Calculated properties

amorphous Ga2O3, O atom (bonded to 3 Ga at 1.84 to 2.17 Å), melt-quench model no. 8, without defects
functional: HSE06 on r2SCAN geometries
remark: such values missed their lab check; a learned potential made the glass
quadrupole coupling C_Q of ¹⁷O: 5.39 MHz

splitting of surface-bound Si2H6 into 2 surface-bound SiH3 fragments on molybdenum(321) with a pre-existing bromine coverage of 6.3 atoms per nm², in-plane cell area 1.11 nm²
functional: RPBE//rev-vdW-DF2
remark: not checked against measurements; an adsorbed state may be short-lived; it may split as it lands; the layer rearranges into a higher form than its reference, and a lower one may exist
reaction energy (each species adsorbed separately): -1.95 eV

amorphous indium zinc oxide with an atomic In:Zn ratio of 5:1, 12 non-hydroxyl O atoms (those within 4 Å of the defect) at interstitial H (charge +1; as a hydroxyl; nearest metals Zn at 2.5 Å, Zn at 2.5 Å, In at 2.7 Å, In at 2.7 Å and In at 2.8 Å)
functional: r²SCAN
remark: not checked against measurements; a learned potential made the glass; without the cell's charged background, about 0.2 eV higher per unit of positive charge
mean initial-state O 1s binding-energy shift (relative to the same atoms without the defect): -0.08 eV

gaseous InMe2(OCH2CF3), name: dimethyl(2,2,2-trifluoroethoxo)indium
functional: G0W0@ωB97X-D3(BJ)//ωB97X-D3(BJ)
binding energy of occupied level 1 (counted from the highest, with levels of like energy grouped): 9.8 eV

zinc(II) selenide, aluminum–nitrogen defect pair (Al_Zn–N_Se), charge 0, atom: Al with 1 N at 1.85 Å and 3 Se at 2.48 Å, part of the defect
functional: r²SCAN
Bader charge of Al (ground state): 2.23 e

bilayer WSSe in AbA/AbA stacking with the S planes facing (bottom layer Se-W-S, top layer S-W-Se, read upward), under -2% biaxial strain, stacking listed bottom to top, anions in uppercase
functional: LDA
remark: not checked against measurements
energy relative to AbA BcB stacking: 65.11 meV per unit cell
interlayer spacing between the facing atomic planes: 3.663 Å

In-Ga-Zn oxide (amorphous, 1:2:1 metal atomic ratio), Ga atom (with a share of the trapped electrons; neighbours O at 1.91, 1.92 and 1.93 Å; nearest metal Ga at 2.57 Å; 1.44 Å from the defect) at an O vacancy (charge 0; the missing O was bonded to 1 In and 2 Ga; nearest metals Ga at 1.4 Å, Ga at 1.5 Å, In at 3.3 Å, In at 3.4 Å and Ga at 3.5 Å)
functional: r²SCAN
remark: such values missed their lab check; a learned potential made the glass; includes a lasting rearrangement of the glass
quadrupole coupling C_Q of ⁷¹Ga: 25.1 MHz
field-gradient asymmetry η: 0.78

amorphous indium zinc oxide with an atomic In:Zn ratio of 2:1, In atom (neighbours O at 2.09, 2.14, 2.15, 2.25 and 2.33 Å; nearest metal Zn at 3.09 Å; 2.21 Å from the defect) at an O vacancy with one H 3.1 Å away (charge 0; as H on metal; the missing O was bonded to 3 In and 1 Zn; the metals nearest to the vacant site are In at 1.8 Å, In at 2.2 Å, In at 2.2 Å, In at 3.4 Å and In at 3.5 Å)
functional: HSE06 on r2SCAN geometries
remark: not checked against measurements; a learned potential made the glass; the structure isn't a minimum in HSE06; this method's Ga and In couplings were 30 to 70% too small in two measured radicals; the isotropic part lacks core polarization; this form is never the stable one in HSE06
isotropic ¹¹⁵In hyperfine coupling: 200 MHz
principal ¹¹⁵In hyperfine value (smallest in size): 188 MHz
principal ¹¹⁵In hyperfine value (middle in size): 190 MHz
principal ¹¹⁵In hyperfine value (largest in size): 222 MHz